At the r2SCAN on r2SCAN+rVV10 geometries level, a surface Ru atom (bonded to O and 9 Ru, and to 2 C and Ru of the adsorbate; 1.0 Å below the adsorbate-free surface's top heavy atom; one of 3 alike) beside intact adsorbed tricarbonyl(2,3-dimethylbutadiene)ruthenium on Ru(0001)-(2×2) with 0.25 ML of O in hcp sites (surface coverage 0.99 nm⁻²) (remark: at best metastable, as a reacted form is lower) shows a Ru Bader charge (ground state) of 0.35 e and a q_Bader(Ru) with the core hole (hole charge included) of 0.03 e.